Simulation summary

| formula | system | method | remark | Fe–N stretching force constant for the nearest N atom [eV/Å²] | Fe–B stretching force constant for the 2 nearest B neighbors [eV/Å²] | radial force constant kr between Fe and each of the 2nd to 3rd closest neighbouring N atoms [eV/Å²] | Fe–B bond-stretching force constant k (3rd closest B atom) [eV/Å²] | bond-stretching force constant k between Fe and its 4th closest N atom [eV/Å²] | bond-stretching force constant k between Fe and its 4th closest B atom [eV/Å²] |
|---|---|---|---|---|---|---|---|---|---|
| zinc blende boron nitride | Fe interstitial (Fe_i), charge -1, 1 unpaired electron | GGA-PBEsol | from a small supercell, whose images affect the defect strongly; sensitive to a small gap between the defect's levels | 32.0 | 18.6 | 18.1 | 13.8 | 14.9 | 6.9 |